AlNiTi (Cmcm) was studied in r2SCAN, where its ρ_calc equals 5.36 g/cm³, its E_compound − E_competing phases equals 27 meV per atom, its cohesive energy equals 4.86 eV atom⁻¹ and its density of states at the Fermi energy equals 0.82 per eV per atom.
CoLiMnNi (F4̄3m) was studied in PBE, where its ρ_calc equals 6.77 g/cm³, its E_compound − E_competing phases equals 188 meV per atom, its cohesive energy equals 3.71 eV atom⁻¹ and its density of states at the Fermi energy equals 1.33 per eV per atom.
Within PBE, H₂TeU₂ (I4/mmm) is found to have a ρ_calc of 12.86 g/cm³, an E_compound − E_competing phases of 56 meV per atom, a cohesive energy of 4.20 eV atom⁻¹ and a density of states at the Fermi energy of 1.22 per eV per atom.
NaCuV2O6 (R3) was studied in r2SCAN, where its ρ_calc equals 4.58 g/cm³, its E_compound − E_competing phases equals 80 meV per atom and its cohesive energy equals 5.27 eV atom⁻¹.
monoclinic O₃V₂ was studied in r2SCAN, where its ρ_calc equals 5.02 g/cm³, its cohesive energy equals 6.22 eV atom⁻¹ and its density of states at the Fermi energy equals 0.37 per eV per atom. As measured, it has a cohesive energy of 6.1761 eV per atom (monoclinic, 0 K). As measured, O3V2 (R-3c) has a density of 4.87 g/cm³ (293 K).
GeI₂La₂ (P3̄m1) was studied in PBE, where its ρ_calc equals 4.85 g/cm³, its E_compound − E_competing phases equals -21 meV per atom and its cohesive energy equals 4.27 eV atom⁻¹.
Ba₂ClInO₃ (P4/nmm) was studied in r2SCAN, where its ρ_calc equals 5.80 g/cm³ and its cohesive energy equals 4.91 eV atom⁻¹.
Within r²SCAN+rVV10, Ca2SbTeI5 (C2/m) is found to have a ρ_calc of 4.54 g/cm³, an E_compound − E_competing phases of 8 meV per atom and a cohesive energy of 3.20 eV atom⁻¹.
Within r²SCAN+rVV10, Ag₂CsF₅ (I4₁md) is found to have a ρ_calc of 4.93 g/cm³, an E_compound − E_competing phases of 137 meV per atom and a cohesive energy of 3.14 eV atom⁻¹.
GeLi₄S₄ (P4₂/nmc) was studied in r2SCAN, where its ρ_calc equals 2.13 g/cm³, its E_compound − E_competing phases equals -22 meV per atom and its cohesive energy equals 3.66 eV atom⁻¹. As measured, GeLi4S4 (orthorhombic, Pnma) has a density of 2.255 g/cm³ (calculated from X-ray cell).
Within r²SCAN+rVV10, Cr₂O₆Tc (P4₂/mnm) is found to have a ρ_calc of 5.51 g/cm³, an E_compound − E_competing phases of -33 meV per atom, a cohesive energy of 5.57 eV atom⁻¹ and a density of states at the Fermi energy of 0.27 per eV per atom.
Within r²SCAN+rVV10, Cl₆NiRb₂ (Fm3̄m) is found to have a ρ_calc of 3.26 g/cm³, an E_compound − E_competing phases of -10 meV per atom and a cohesive energy of 3.11 eV atom⁻¹.
MgSc2S4 (Fd-3m) was studied in r2SCAN, where its ρ_calc equals 2.66 g/cm³, its E_compound − E_competing phases equals -14 meV per atom and its cohesive energy equals 5.15 eV atom⁻¹.
MnP₂ (Pnnm) was studied in PBE, where its ρ_calc equals 4.84 g/cm³, its cohesive energy equals 4.08 eV atom⁻¹ and its density of states at the Fermi energy equals 0.43 per eV per atom.
As₃Rh (Im3̄) was studied in r2SCAN, where its ρ_calc equals 7.09 g/cm³, its E_compound − E_competing phases equals -68 meV per atom and its cohesive energy equals 4.01 eV atom⁻¹. In experiments on it, the density is 7.21 g/cm³ (skutterudite, 298 K, X-ray density).
Within r2SCAN, Mn₃P₂Pd₃ (P6̄2m) is found to have a ρ_calc of 7.68 g/cm³, an E_compound − E_competing phases of 72 meV per atom, a cohesive energy of 4.08 eV atom⁻¹ and a density of states at the Fermi energy of 0.43 per eV per atom.